DFT results

rev-vdW-DF2 run on reaction Ti(CH3)2Cp2(g) + 3 Al(CH3)3(g) + 13/2 H2(g) → Al3Ti(s) + 2 CpH(g) + 11 CH4(g) (remark: this method missed its lab check, putting depositions too far uphill) finished: electronic energy change of the reaction, ΔE = -7.09 eV, thermodynamic driving force as ΔG of reaction at 200 °C, each gas at 1 bar = -6.95 eV, thermodynamic driving force as ΔG of reaction at 300 °C, each gas at 1 bar = -7.12 eV, thermodynamic driving force as ΔG of reaction at 400 °C, each gas at 1 bar = -7.25 eV